r2SCAN predicts that Ge2Sn4SiC (Amm2) (+0.8% uniaxial strain along [100]) has a lowest optical-branch frequency at the BZ center (negative for an imaginary mode) of 47.80 1/cm. PBEsol predicts that brownmillerite-type In₂O₅Sr₂ (+1.6% uniaxial strain along [100], other dimensions held) has a ΔE vs. the undeformed cell of 1.860 meV per atom and a uniaxial stress (+ tensile, − compressive) of 2.391 GPa. r2SCAN predicts that Fe2NiPb (F-43m) has a lowest optical-branch frequency at the BZ center (negative for an imaginary mode) of 161.9 1/cm. r²SCAN+D3(BJ)-ATM+SOC predicts that CsCaP (P4/nmm) (at 4 GPa) has a mean atomic volume of 30.3 A^3/atom. HSE06 predicts that hexagonal Y-Zr-Cu-Sn compound YZrCu₂Sn₂ (P6̄m2) (remark: without LO-TO splitting) has a maximum zone-center phonon frequency (no LO-TO splitting) of 213 1/cm. SCAN+rVV10 gives orthorhombic Hf-Nb-Sn compound HfNb₃Sn₂ (Amm2) a theoretical VBM–CBM gap of 0.00 eV. PBEsol predicts that rhombohedral lutetium cobalt hydride (LuCoH₆) (R3̄m) (+1.5% biaxial strain in the (0001) plane) has a lowest optical-branch frequency at the BZ center (negative for an imaginary mode) of 57.76 1/cm, a mean electronic dielectric constant ε_∞ of 9.478, a directionally averaged long-wavelength refractive index of 3.079 and a birefringence Δn (n_e − n_o) of 0.155. MACE-MPA-0 (machine-learned potential) gives tetragonal aluminum orthoniobate (I4̄m2) (started as I-4m2) a lowest optical-branch frequency at the BZ center (negative for an imaginary mode) of 159.9 1/cm. PBEsol gives rhombohedral BBrCa₂N₂ (R3̄m) (remark: without LO-TO splitting) a maximum zone-center phonon frequency (no LO-TO splitting) of 1752 1/cm. LAK predicts that Li3PS4 (P-43m) has a mean atomic volume of 26.6 A^3/atom. HSE06 gives Rb3Ag2AuCl6 (C2/m) an electron effective mass m* of 0.63 m₀. LC-ωPBE gives Cs2ThI2Br4 (C2/m) (remark: doubtful: it includes the strain energy of another functional's geometry) a mixing energy relative to Cs₂ThI₆ and Cs₂ThBr₆ in the P3̄m1 structure of 1.180 meV per atom. r2SCAN predicts that monoclinic Co-Ni-Cu compound CoNiCu₁₀ (C2/m) has a ΔH_f of 0.05 eV/atom. PET-MAD-S 1.6 (machine-learned potential) predicts that hexagonal barium copper phosphide (BaCuP) (P6₃/mmc) has a mean atomic volume of 23.3 A^3/atom. r2SCAN gives cubic Mg-Zr-Zn compound MgZrZn₂ (Fm3̄m) an electrical resistivity at 300 K of 16.3 μΩ cm. PBEsol predicts that hexagonal magnesium cadmium zinc sulfide (MgCdZnS₃) (P6₃mc) has an electron effective mass m* of 0.17 m₀. TASK gives AgNCO (P21/m) (+2% biaxial strain in the (001) plane) a theoretical min. direct gap of 4.491 eV. HISS gives Y6Mg2AlIn3 (I4mm) a theoretical VBM–CBM gap of 0.00 eV. PBEsol gives tetragonal AgAlS₄Si (I4̄) (+1% biaxial strain in the (001) plane, other dimensions held) a ΔE vs. the undeformed cell of 1.114 meV per atom and an average in-plane stress (tensile positive) of 0.821 GPa. PET-OMat-S (machine-learned potential) gives rhombohedral nickel rhodium fluoride (NiRhF₆) (R3̄) (+2.4% biaxial strain in the (0001) plane, other dimensions held) a lowest optical-branch frequency at the BZ center (negative for an imaginary mode) of 113.8 1/cm. HSE06 gives cubic rubidium lithium iridium fluoride (Rb₂LiIrF₆) (Fm3̄m) a theoretical VBM–CBM gap of 4.44 eV. LDA (VWN) predicts that K2AlH5 (P4/mmm) has a theoretical VBM–CBM gap of 1.87 eV. PBEsol gives Ba2HfTaO6 (P4/mmm) a ΔH_f of -3.19 eV/atom. PBEsol predicts that rhombohedral cadmium indium tin oxide (CdIn₂SnO₆) (R3) (+1.5% uniaxial strain along [1-100]) (remark: without LO-TO splitting) has a maximum zone-center phonon frequency (no LO-TO splitting) of 593 1/cm.